Computed values

Nb₃HC₂O [P-3m1], (0001) face | r²SCAN | surface energy 0.0 J/m²
TcAg₁₂As₃Se₁₆ [Cm], (021) face | r2SCAN+rVV10 | surface energy 0.3 J/m²
SnThLaCs₃S₆ [P6₃22], (10-10) face | r2SCAN+rVV10 | surface energy 0.5 J/m²
ordered AgInTe₁.₅S₀.₅ [C2], (11-1) face | r2SCAN+rVV10 | surface energy 0.4 J/m²
Zn₃Au [Pm-3n], (210) face | r²SCAN | surface energy 1.0 J/m²
Al4Sb3As [I-42m], (211) surface | r2SCAN+rVV10 | surface energy 0.9 J/m²
HfNb8WC8H2 [Cm], (10-2) surface | r²SCAN | surface energy 1.8 J/m²
GaTe [Cmc21], (130) surface | r2SCAN+D4 | surface energy 0.6 J/m²
Nb₁₄GaLi₁₃O₂₈ [P-3], (11-20) face | r²SCAN | surface energy 1.7 J/m²
Sc2CuAl3 [R-3m], (21-31) surface | r²SCAN | surface energy 1.6 J/m²
CsBiO₅S [P-1], (010) face | r²SCAN | surface energy 0.1 J/m²
IrLi₃ [P-6m2], (0001) face | r2SCAN+rVV10 | surface energy 0.6 J/m²
iridarsenite (iridium diarsenide) [P2₁/c], (010) face | r²SCAN | surface energy 1.5 J/m²
WLu₂O₆ [P2/c], (21-1) face | r²SCAN | surface energy 1.1 J/m²
BeMgTe₂ [I-42d], (100) face | r²SCAN | surface energy 0.5 J/m²
ordered In₀.₈₇₅Al₀.₁₂₅P [F-43m], (110) face, another termination | r2SCAN+rVV10 | surface energy 1.0 J/m²
Al₂LaN₃ [Cmc2₁], (310) face | r²SCAN | surface energy 1.7 J/m²
In₃AgAs₂S₂ [P-4m2], (001) face | r2SCAN+rVV10 | surface energy 0.4 J/m²
alpha-zinc(II) sulfate, (110) face | r²SCAN | surface energy 0.5 J/m²
Sc5Hg4B8 [P-3m1], (0001) surface | r²SCAN | surface energy 0.4 J/m²
ThSc₂CsTe₂ [P-3m1], (10-11) face | r²SCAN | surface energy 0.1 J/m²
half-Heusler PtMgSb, (110) face | r²SCAN | surface energy 1.0 J/m²
ZrSm₂PbO₇ [Ama2], (110) face | r²SCAN | surface energy 0.8 J/m²
HgPt₄La [F-43m], (100) face | DFT-LDA | surface energy 1.7 J/m²